{"formula": "(001) FeCaGe2O6 surface", "sg": "C2/c, #15", "case": "5.2 Å film", "xc": "GGA-PBEsol", "largest atomic spin magnetic moment [μB]": 3.324}
{"formula": "Ga6Ir4Y", "case": "slab model of the (001) surface, about 9 Å thick (on the ordered crystal's own axes), with Cd for the outermost Ga", "xc": "sX-LDA", "remark": "doubtful: this k-mesh is coarse for a metal", "workfunction [eV]": 4.18}
{"formula": "(0001) NiGeO3 surface", "sg": "R-3, #148", "case": "18.2 Å film", "xc": "r2SCAN+rVV10", "ionisation energy [eV]": 5.36}
{"formula": "ZnGdPO", "sg": "R-3m, #166", "xc": "r²SCAN", "largest atomic spin magnetic moment [μB]": 6.917}
{"formula": "Ga6P3As2Sb", "sg": "Cm", "case": "S substituting for As (site 2 of 2), 1 in 6", "xc": "GGA-PBEsol", "remark": "doubtful", "ΔE_sub [eV]": -0.07}
{"formula": "RaSb2O6", "sg": "P-31m, #162", "xc": "HSEsol", "calculated band gap [eV]": 4.59}
{"formula": "VMo2WTe8", "sg": "P3m1, #156", "case": "neutral tellurium vacancy (Vac_{Te}) (site 4 of 8), 36-atom cell", "xc": "PBEsol+DMFT", "largest long-lived d-shell local moment in the paramagnetic state [μB]": 0.750, "largest instantaneous d-electron local moment [μB]": 1.976}
{"formula": "cubic MnCsCl3", "case": "neutral cesium vacancy (VCs), 40-atom cell, from the pure elements", "xc": "PET-OMat-S (machine-learned potential)", "E_form [eV]": 3.39}
{"formula": "Rb2MnHgCl6", "sg": "Fm-3m", "xc": "r²SCAN", "remark": "not the ground state", "magnetization M [μ_B/atom]": 0.50}
{"formula": "(010) Pb3S2Se surface", "sg": "C2/c, #15", "case": "19.0 Å film", "xc": "HSE", "ionisation energy [eV]": 4.64}
{"formula": "GaIn4BAs6", "sg": "P1, #1", "xc": "optB88-vdW", "calculated E_LUMO − E_HOMO [eV]": 0.000}
{"formula": "ordered Hf0.5Zr0.5Au", "sg": "P4mm, #99", "case": "neutral hafnium-on-zirconium antisite (HfZr), 32-atom cell", "xc": "GGA-PBEsol", "density of states within about 0.4 eV of the Fermi energy [states/eV per atom]": 0.508}
{"formula": "AlIn3SbAs3", "sg": "Amm2, #38", "xc": "GGA-PBEsol", "volume per atom [Å3/atom]": 28.4}
{"formula": "(110) MoTiC surface", "sg": "I41md, #109", "case": "4.5 Å film", "xc": "GGA-PBEsol", "workfunction [eV]": 3.54}
{"formula": "VMoCr2O6", "sg": "R3, #146", "case": "neutral chromium vacancy (Vac_{Cr}) (site 1 of 2), 40-atom cell", "xc": "r²SCAN", "density of states within about 0.4 eV of the Fermi energy [states/eV per atom]": 0.250, "spin polarization ratio near the Fermi energy [%]": -99.79, "M_tot per cell [μB]": 4, "largest atomic spin magnetic moment [μB]": 2.673}
{"formula": "MoWTaTi", "sg": "F-43m, #216", "case": "rhenium incorporated on the molybdenum sublattice (ReMo), 1 in 8", "xc": "r2SCAN+rVV10", "ΔE_sub [eV]": -0.78}
{"formula": "NiPtTi6Si8", "sg": "Pm, #6", "case": "neutral platinum-on-silicon antisite (PtSi) (site 4 of 8), 32-atom cell", "xc": "optB86b-vdW", "density of states within about 0.4 eV of the Fermi energy [states/eV per atom]": 0.647}
{"formula": "Zn2PtTi5", "sg": "I4/mmm, #139", "xc": "HSE", "remark": "doubtful: it includes the strain energy of another functional's geometry", "formation energy [eV/atom]": -0.31}
{"formula": "Cu8Pd", "case": "slab model of the (100) surface, about 12 Å thick ({110} on the underlying cubic axes), with Zn for the outermost Cu", "xc": "WC", "density of states within about 0.2 eV of the Fermi energy [states/eV per atom]": 0.324}
{"formula": "(110) Pd4RhCa5 surface", "sg": "P4/mmm, #123", "case": "5.0 Å film", "xc": "r²SCAN", "density of states within about 0.2 eV of the Fermi energy [states/eV per atom]": 0.431}
{"formula": "(100) Rh2TiSi surface", "sg": "I4/mmm, #139", "case": "7.8 Å film", "xc": "TM", "density of states within about 0.2 eV of the Fermi energy [states/eV per atom]": 0.641}
{"formula": "VTi5C3", "sg": "Cmmm, #65", "case": "hafnium incorporated on the vanadium sublattice (Hf_{V}), 1 in 4", "xc": "GGA-PBEsol", "density of states within about 0.4 eV of the Fermi energy [states/eV per atom]": 0.656}
{"formula": "Mg2NbPd3", "sg": "P4/mmm", "case": "(110) surface, 8.2 Å film", "xc": "GGA-PBEsol", "surface energy [J/m²]": 1.65}
{"formula": "(110) ordered Hf0.5Zr1.5Au surface", "sg": "P4mm, #99", "case": "6.9 Å film", "xc": "r2SCAN+rVV10+SOC", "remark": "doubtful: it includes the strain energy of another functional's geometry", "surface energy [J/m²]": 2.10}
{"formula": "NiCu2In", "sg": "P4/mmm", "xc": "GGA-PBEsol", "density of states within about 0.4 eV of the Fermi energy [states/eV per atom]": 0.447}
{"formula": "Cu2ScMg", "case": "slab model of the (10-10) surface, about 11 Å thick (on the ordered crystal's own axes)", "xc": "HSE", "calculated band gap [eV]": 0.00}
{"formula": "(100) SnNi6Te2 surface", "sg": "I4mm, #107", "case": "5.6 Å film", "xc": "HSE", "density of states within about 0.2 eV of the Fermi energy [states/eV per atom]": 0.405}
{"formula": "MgSn4Se5", "sg": "C2/m", "case": "As substituting for Se (site 2 of 3), 1 in 15", "xc": "GGA-PBEsol", "ΔE_sub [eV]": 0.91}
{"formula": "WCo2Pt", "sg": "I-4m2", "xc": "r²SCAN", "magnetization M [μ_B/atom]": 0.64}
{"formula": "(001) MgH2OCl2 surface", "sg": "Pnma, #62", "case": "16.9 Å film", "xc": "v2-sregTM", "electron affinity χ [eV]": 3.64}
{"formula": "InCu2Se2S", "sg": "Cc, #9", "xc": "PET-OMat-S (machine-learned potential)", "bulk modulus B [GPa]": 61}
{"formula": "Al2In2NPAs2", "sg": "Pmm2", "xc": "r²SCAN", "density of states within about 0.4 eV of the Fermi energy [states/eV per atom]": 0.047, "formation energy referenced to the Pmm2 phases of In4NPAs2 and Al4NPAs2 [meV atom⁻¹]": 44.15}